Simulation summary

Crystal, Space group, Case, Functional, Remark, Result
BaCaBiTaO6, R3, -, SOGGA11, doubtful: it includes the strain energy of another functional's geometry, formation energy from the elements -2.1 eV/atom
CaCu2SiS4, I-42m, -0.8% uniaxial strain along [100], GGA-PBEsol, -, static dielectric constant 11
Pt3Rh, Cmmm, -, rSCAN, -, density of electronic states g(E) within roughly 0.2 eV on either side of the Fermi level 1.791 states/eV per atom; mean magnitude of the group velocity on the Fermi surface 3.350 10⁵ m/s
Mg3ZnO4, Cmmm, at 4 GPa, DD-r2SCANH, -, calculated minimum direct band gap 7.106 eV
Ta3Nb2Bi, Cmmm, -, HSE, -, volume per atom 19 Å³ per atom
Ti4AgZn, P4/mmm, -, HSE, -, density of electronic states g(E) within roughly 0.4 eV on either side of the Fermi level 0.460 states/eV per atom
MgCdGa4O8, F-43m, -, r²SCAN, -, calculated minimum direct band gap 3.005 eV
Mn3Ga2Al, Cmmm, +1.5% [010]/[001] shear strain, HSE, -, net magnetic moment μ 2.0 μ_B/atom
Nb4C2SeSTe2, Cm, "(100)-plane biaxial strain: +1.5%, cell clamped out of plane", r²SCAN, -, density of electronic states g(E) within roughly 0.2 eV on either side of the Fermi level 0.182 states/eV per atom
KAuSe, Cmcm, -, GGA-PBEsol, -, effective mass of electrons 0.36 m0
YZrAl4, F-43m, -, GGA-PBEsol, -, volume per atom 19 Å³ per atom
MgSn3O4, Pmm2, -, CAM-B3LYP, -, calculated minimum direct band gap 5.162 eV